Compound	Symmetry	Case	Theory	Remark	Result
o-hafnium oxide	Pca21	indium incorporated on the hafnium sublattice, total magnetic moment 1 μB for q = -2 and 0 μB for q = -3	DFT (r2SCAN)	one charge is never the lowest (negative U); the same atoms are lower as another defect; one vibration describes it poorly; such barriers missed their lab check, and real ones can be far lower	classical capture barrier from the configuration-coordinate curves (electron capture at charge -2) 0.20 eV
α-cristobalite SiO2(101) slab bearing 4.9 single silanols (≡Si-OH) per square nanometer of surface	-	band of the O-H stretch of OH bonded to Hf (the highest in wavenumber of 3 such; one mode per cell) at the reacting site before the step Hf-O-H* + ZnEt2 → Hf-O-ZnEt* + C2H6 (earlier: HfCl4 binds at O-H and loses Cl as HCl, then H2O replaces the grafted group's Cl with OH, releasing HCl (three times)), slab model with a cell area of 1.6 nm²	r2SCAN+rVV10	such values missed their lab check in r2SCAN+rVV10	harmonic wavenumber 3928 cm-1; anharmonic wavenumber (Morse estimate) 3743 cm-1; harmonic wavenumber with D in place of H 2864 cm-1
transition state of the gas-phase insertion TiCpCl3 + SiF2 → Ti(SiClF2)CpCl2	-	via the spin-singlet route	ωB97X-D3(BJ)	-	Ti-Cl distance (breaking bond) 2.30 Å; Ti-Cl Mayer bond order (breaking bond) 0.89; Ti-Si distance (forming bond) 3.22 Å; Ti-Si Mayer bond order (forming bond) 0.23; Si-Cl distance (forming bond) 2.63 Å; Si-Cl Mayer bond order (forming bond) 0.32
LaCl3(10-10) slab	-	reaction La* + 3 Cl* + 2 SMe2(g) → La vacancy + LaCl3(SMe2)2(g) at a top La atom (originally bonded to 8 Cl), in-plane supercell area: 1.96 nm2	r2SCAN+rVV10	not checked against measurements	overall reaction energy per atom removed 2.92 eV
Al3Sc	Pm-3m	randomly placed interstitial B atoms, 5.8 per 100 lattice sites, atoms at rest, averaged over directions	PBEsol + Kubo-Greenwood	not checked against measurements	residual resistivity 48.5 μΩ cm; residual resistivity per defect concentration 8.4 μΩ cm per % of sites
gaseous AlMe(OH2)	-	name: aqua(methyl)aluminium	binary-encounter-Bethe (BEB) theory on G0W0 levels//ωB97X-D3(BJ)	not checked against measurements	total electron-impact ionization cross section at 8 eV 0.551 Å²; total electron-impact ionization cross section at 10 eV 1.52 Å²; total electron-impact ionization cross section at 12 eV 2.40 Å²; total electron-impact ionization cross section at 15 eV 3.83 Å²; total electron-impact ionization cross section at 20 eV 6.02 Å²; total electron-impact ionization cross section at 30 eV 8.70 Å²
single Ni atom adsorbed at an A-type, square-microfaceted step of Cu(111)	-	-	transition-state theory on RPBE with r2SCAN+rVV10's prefactor	the same calculation in r2SCAN+rVV10 missed its lab check on barriers	rate per path of hopping along the step's foot (25 °C) 380000 s⁻¹; rate per path of hopping along the step's foot (100 °C) 9.8e+06 s⁻¹; rate per path of hopping along the step's foot (250 °C) 4.1e+08 s⁻¹; rate per path of hopping along the step's foot (400 °C) 3.2e+09 s⁻¹
Sb atom dissolved interstitially in amorphous Ni50Ta50	-	relaxed from the largest voids, site-averaged	PBEsol on r2SCAN geometries	the same calculation in r2SCAN missed its lab check; a learned potential made the glass; other atoms move most in some hops; single hops understate the barrier to diffusion	barrier of the easiest single hop 1.93 eV